According to PBEsol, the band of the antisymmetric N-H stretch of weakly hydrogen-bonded NH2 bonded to Hf and Si (2 modes per cell) at the reacting site after the step N-HfCl3* + N2H4 → N-HfCl2(NHNH2)* + HCl (earlier: HfCl4 binds at N-H and loses Cl as HCl) on β-Si3N4(0001) with 6.0 NH2 and 6.0 NH per nm² (1.5 nm² cell) (remark: such values missed their lab check in r2SCAN+rVV10; the product may have lower forms) has an intensity-weighted harmonic frequency ΣI_iω_i/ΣI_i of 3437 1/cm.

At the r2SCAN+rVV10 level, a loss peak (mostly the O-H stretch of hydrogen-bonded OH bonded to two Hf) in the infrared difference spectrum (after less before, reacting groups only, field normal to the surface, 20 cm-1 line width) of the step N-H* + HfCl4 → N-HfCl3* + HCl on aminated monoclinic HfO2(001), with 3.8 bridging NH2 and 3.8 bridging OH per nm² (1.1 nm² cell) (remark: such values missed their lab check in r2SCAN+rVV10; the product may have lower forms) shows a harmonic frequency ω of 3070 1/cm.

At the r2SCAN+rVV10 level, the band of the antisymmetric Si-O stretch of O bonded to two Si (one mode per cell) at the reacting site before the step O-SiMe3* + SiH2(NEt2)2 → O-SiH2(NEt2)* + SiMe3(NEt2) (earlier: SiMe3(NMe2) binds at O-H and loses NMe2 as HNMe2) on α-cristobalite SiO2(101) surface with 4.9 single silanol groups per nm² (computational cell 1.6 nm² in area) (remark: such values missed their lab check in r2SCAN+rVV10) shows a harmonic frequency ω of 1084 1/cm and a harmonic frequency with H replaced by D of 1084 1/cm.

At the PBEsol level, the band of the O-H stretch of weakly hydrogen-bonded OH bonded to Ge (one mode per cell) at the reacting site after the step O-H* + HfCl4 → O-HfCl3* + HCl on Ge(100)-(2×1) surface made up of H–Ge–Ge–OH dimers with all OH groups on one side of the row (computational cell 1.3 nm² in area) (remark: the product may have lower forms) shows a harmonic frequency ω of 3445 1/cm.

According to r2SCAN, aluminum on the zinc site complexed with magnesium on the zinc site in wurtzite zinc(II) oxide (No. 186) (charge +1, Cs symmetry, local vibrational mode: the 6th highest of 9, in a phonon gap) (remark: its lab check passed, but had no case like this) has a harmonic frequency ω of 314 1/cm and a harmonic vibrational wavenumber after ²⁴Mg → ²⁶Mg substitution of the defect Mg atom of 310 1/cm.

At the rev-vdW-DF2 level, the band of the umbrella of CH3 bonded to Si (2 modes per cell) at the reacting site after the step O-H* + O-SiMe2(NMe2)* → (O)2SiMe2* + HNMe2 (earlier: SiMe2(NMe2)2 binds at O-H and loses NMe2 as HNMe2) on amorphous InGaZnO4 surface carrying 6.9 × 10¹⁴ OH/cm² (computational cell 1.2 nm² in area) (remark: such values missed their lab check in r2SCAN+rVV10; one small patch, and a learned potential made the glass; the product may have lower forms) shows an intensity-weighted harmonic frequency ΣI_iω_i/ΣI_i of 1218 1/cm.

At the rev-vdW-DF2 level, the band of the skeletal bend at N bonded to two C and two Ru (mixed with the antisymmetric Ru-N stretch of N bonded to two C and two Ru; skeletal bend at Ru bonded to N and 9 Ru; the lower in wavenumber of 2 such; one mode per cell) at the reacting site before the step SiMe3* → SiMe2* + Me* (earlier: SiMe3(NMe2) dissociates at its bond to NMe2) on uncovered (0001) face of ruthenium (computational cell 1.0 nm² in area) (remark: such values missed their lab check in r2SCAN+rVV10) shows a harmonic frequency ω of 399 1/cm.

At the r2SCAN+rVV10 level, the band of the bend of CH bonded to two C and two Mo (mixed with the C-C stretch of C bonded to three C and Mo; one mode per cell) at the reacting site after the step Pt(MeCp)Me3 → Pt(MeCp)Me2* + Me* on uncovered (110) face of molybdenum (computational cell 1.1 nm² in area) (remark: such values missed their lab check in r2SCAN+rVV10; other bonds also changed, which the equation doesn't show; the product may have lower forms) shows a harmonic frequency ω of 763 1/cm.

According to r2SCAN+rVV10, the band of the umbrella of CH3 bonded to N (2 modes per cell) at the reacting site after the step Si-H* + Mo(NtBu)2(NMe2)2 → Si-Mo(NtBu)2(NMe2)* + HNMe2 on Si(100)-(2×1), with one H on each dimer atom (1.2 nm² cell) (remark: the product may have lower forms) has an intensity-weighted harmonic frequency ΣI_iω_i/ΣI_i of 1422 1/cm and a harmonic frequency with H replaced by D of 1061 1/cm.

According to HSE06 at r2SCAN's lattice, boron on the gallium site complexed with oxygen on the nitrogen site in α-gallium(III) nitride (charge +1, Cs symmetry, local vibrational mode: the highest of 10) has a harmonic frequency ω of 951 1/cm.

At the rev-vdW-DF2 level, the band of the symmetric Rh-O stretch of O bonded to three Rh (one mode per cell) at the reacting site after the step OMe* → O* + CH3* (earlier: OMe is adsorbed alone) on uncovered (111) face of rhodium (computational cell 1.0 nm² in area) (remark: such values missed their lab check in r2SCAN+rVV10; the product may have lower forms) shows a harmonic frequency ω of 521 1/cm.

According to rev-vdW-DF2, the band of the antisymmetric Al-O stretch of O bonded to three Al and Hf (mixed with the motion of the slab's own bonds; one mode per cell) at the reacting site after the step O-H* + HfCl4 → O-HfCl3* + HCl on amorphous Al2O3 surface carrying 7.2 × 10¹⁴ OH/cm² (computational cell 1.1 nm² in area) (remark: such values missed their lab check in r2SCAN+rVV10; one small patch, and a learned potential made the glass; other bonds also changed, which the equation doesn't show; the product may have lower forms) has a harmonic frequency ω of 735 1/cm.

At the r2SCAN+rVV10 level, a gain peak (mostly the antisymmetric deformation of CH3 bonded to C) in the infrared difference spectrum (after less before, reacting groups only, field normal to the surface, 20 cm-1 line width) of the step Si-H* + Hf(NEtMe)4 → Si-Hf(NEtMe)3* + HNEtMe on H-saturated Si0.5Ge0.5(100)-(2×1) with one H per dimerized surface atom (computational cell 1.2 nm² in area) (remark: one random arrangement of the alloy; the product may have lower forms) shows a harmonic frequency ω of 1463 1/cm.